Simulation summary

Calculations on pyrite-type SiN2 (+1.5% uniaxial strain along [110]) with DFT-r2SCAN yield a static dielectric constant of 10.9.
Calculations on Sr2GeSiN4 in I-4 with r2SCAN+D3(BJ) yield a static dielectric constant of 13.7.
Calculations on BaSrCa3O5 in Cm with DFT-PBEsol yield a static dielectric constant of 29.9.
Experiment gives unstrained Mg2TiO4 (Fd-3m) a static permittivity of 14.2 (ceramic, at microwave frequency). Calculations on Mg2TiO4 (magnesium orthotitanate) in P-3m1 (+4.5% shear strain between [1-100] and [0001]) with DFT-PBEsol yield a static dielectric constant of 10.1.
With DFT-PBEsol, we obtain for NaSr2LaS4 in P2/m a static dielectric constant of 14.0.
With DFT-r2SCAN, we obtain for InNbO4 (indium niobate) in F-43m a static dielectric constant of 4.0.
With DFT-PBEsol, we obtain for CaAl2C2 in P-3m1 a static dielectric constant of 19.6.
With DFT-r2SCAN, we obtain for ordered MgTe0.25Se0.75 in Pm-3m a static dielectric constant of 26.4.